With r2SCAN, we obtain for RhPd [P3m1] a density of states within about 0.2 eV of the Fermi level of 1.673 states/eV per atom and a mean Fermi velocity of 2.793 10⁵ m/s. With rMS-RPBEl, we obtain for Sn on the Al site (SnAl) in tetragonal Pt3Al [P4/mbm] (1 in 8) a density of states within about 0.4 eV of the Fermi level of 0.492 states/eV per atom. With MACE-MPA-0 (machine-learned potential), we obtain for Ca3La4 [I4/mmm] a lowest optical phonon at the zone centre (negative if imaginary) of 30.60 cm⁻¹. With r2SCAN, we obtain for the (100) face of Hf4RhPd [Cmmm] (6.9 Å film) a mean distance to the nearest neighbour of 2.737 Å, a distance between the film's outermost nuclei of 4.565 Å and a shortest distance between two atoms of 2.681 Å.